Computed values

ordered MgS0.5Se0.5 [R-3m], (11-20) face, 9.4 Å thick film by GGA-PBEsol -> ionization energy 4.9 eV
ordered Hf0.5Ti0.5S2 [C2/c], free-standing 2D crystal, thickness 1 layer by r2SCAN+D3(BJ) -> ionization energy 6.4 eV
rock salt MgO, (001) face, 6.2 Å thick film by r²SCAN -> ionization energy 5.4 eV [measured: MgO (Fm-3m): ionisation energy 6.7 eV (MIES)]
SiO2 [Pna2_1], (100) face, 12.7 Å thick film by PBE+D3(BJ) -> ionization energy 6.9 eV [measured: SiO2 (amorphous): ionisation energy 9.4 eV]
ordered In0.5Ga0.5N [Cm], (010) face, 5.1 Å thick film by GGA-PBE -> ionization energy 5.3 eV
GeSiP2 [Cm], sheet, 1 layer by PBE+D3 (remark: doubtful) -> ionization energy 5.5 eV
PbO (lead oxide) [P4/nmm], free-standing 2D crystal, layer count 4 by rVV10 -> ionization energy 4.4 eV
SnPb2SeTe2 [P-3m1], (11-20) face, 8.9 Å thick film by r²SCAN -> ionization energy 4.7 eV